Simulation summary

α-quartz SiO2 in #154, B interstitial defect (B_i), defect charge of -1 by DFT (r2SCAN) (remark: such values missed their lab check) => initial-state O 1s core-level shift ΔE_B with respect to the perfect crystal for the atom at 0.7 Å from the defect centre -1.76 eV, initial-state O 1s core-level binding-energy shift relative to the perfect crystal (single atom 2.8 Å from the defect center, lower value of the 2 inequivalent sites at that distance) -1.68 eV, initial-state ΔE_B(O 1s) w.r.t. perfect crystal (one atom at r = 2.8 Å from defect center, higher-valued of 2 site types at this r) -1.46 eV, initial-state O 1s core-level binding-energy shift relative to the perfect crystal (single atom 3.0 Å from the defect center, lower value of the 2 inequivalent sites at that distance) -1.45 eV, initial-state ΔE_B(O 1s) w.r.t. perfect crystal (one atom at r = 3.0 Å from defect center, higher-valued of 2 site types at this r) -0.98 eV, initial-state ΔE_B(O 1s) w.r.t. perfect crystal (avg. of 2 atoms at r = 3.1 Å from defect center, lower-valued of 2 site types at this r) -0.91 eV